DFT results

Crystal & Symmetry & Theory & Density of states within about 0.2 eV of the Fermi level [states/eV per atom] \\
\hline
La5Ag & P4/mmm & r²SCAN+rVV10 & 1.288 \\